DFT results

SnFr2I4 (I4/mmm), (100) face, 9.2 Å thick | HISS+SOC | calculated band gap: 1.71 eV
Cs2TeCl4I2 (I4/mmm), V(Cl)^{0} center, 36 atoms per supercell | DFT (LDA) | calculated HOMO-LUMO energy gap ΔE_HL: 0.404 eV
chalcopyrite copper aluminum sulfide, Pt(Cu) center, substitution level 1/8 | DFT (r2SCAN) | energy of substitution: 1.98 eV
Zr4As3N (Pm-3m) | PET-OMAD-S (machine-learned potential) | compression modulus: 138 GPa
GaPdRh (I4mm), Pd(Ga)^{0} center, 27-atom cell, chemical potentials of the pure elements | r2SCAN+SOC | E_f: 1.80 eV
AuRuTa (I4mm) | DFT (r2SCAN) | a: 3.308 Å | lattice constant c: 8.953 Å
HgCd4S4Se (R3m), (11-20) face, 6.2 Å thick | hybrid DFT (HSE06) | surface formation energy: 0.37 J m⁻²
PtRh2Sc3 (P4/mmm), (101) face, 9.1 Å thick | HSE12 | density of states within about 0.2 eV of the Fermi energy: 0.246 states/eV per atom
cadmium(II) sulfide (Cmc2_1) | BLYP | average electron effective mass: 0.13 m_e; vs experiment: CdS (hexagonal, P63mc): electron mass = 0.21 m_e
niobium(V) oxybromide (P-42_1m), V(Nb)^{0} center, 40-atom cell, chemical potentials of the pure elements | DFT (LDA) (remark: doubtful: it includes the strain energy of another functional's geometry) | E_f: 8.38 eV
Ti4SnN2O (P-6m2), (11-20) surface, 7.6 Å film | HISS | density of states within about 0.2 eV of the Fermi energy: 0.365 states/eV per atom
V5S4 (I4/m), Sn(V) center (7-fold site), substitution level 1/15 | DFT (LDA) (remark: doubtful: it includes the strain energy of another functional's geometry) | energy of substitution: 5.07 eV